Calculated properties

[r²SCAN] Sr3Al2SnSi [Imm2]: Sr-4d N(EF) per eV per Sr atom = 0.36, Al-3p N(EF) per eV per Al atom = 0.22, Sn-5s N(EF) per eV per Sn atom = 0.003, Sn-5p N(EF) per eV per Sn atom = 0.14, Si-3p N(EF) per eV per Si atom = 0.14
[r²SCAN] Ca₃Zn₂P₄ [C2/m]: Ca-3d N(EF) per eV per Ca atom = 0.056, Zn-3d N(EF) per eV per Zn atom = 0.003, P-3p N(EF) per eV per P atom = 0.078
[r²SCAN] BaMgAg₂In₂ [P3̄m1]: Ba-5d N(EF) per eV per Ba atom = 0.79, Ag-4d N(EF) per eV per Ag atom = 0.051, In-5s N(EF) per eV per In atom = 0.038, In-5p N(EF) per eV per In atom = 0.71
[r²SCAN] Sr₃Mg₇Au₄ [C2/m]: Sr-4d N(EF) per eV per Sr atom = 0.85, Au-5d N(EF) per eV per Au atom = 0.046
[r²SCAN] Ba₄Pd₄In [P4₂/n]: Ba-5d N(EF) per eV per Ba atom = 0.65, Pd-4d N(EF) per eV per Pd atom = 0.15, In-5s N(EF) per eV per In atom = 0.10, In-5p N(EF) per eV per In atom = 0.76
[r²SCAN] Ba₂CaMg₂ [P2₁/m]: Ba-5d N(EF) per eV per Ba atom = 0.92, Ca-3d N(EF) per eV per Ca atom = 0.50
[r²SCAN] CeZnTl [P63/mmc]: Ce-5d N(EF) per eV per Ce atom = 0.51, Ce-4f N(EF) per eV per Ce atom = 0.19, Zn-3d N(EF) per eV per Zn atom = 0.007, Tl-6s N(EF) per eV per Tl atom = 0.004, Tl-6p N(EF) per eV per Tl atom = 0.26
[r²SCAN] Ag4Au7Zn [P-1]: Ag-4d N(EF) per eV per Ag atom = 0.040, Au-5d N(EF) per eV per Au atom = 0.075, Zn-3d N(EF) per eV per Zn atom = 0.005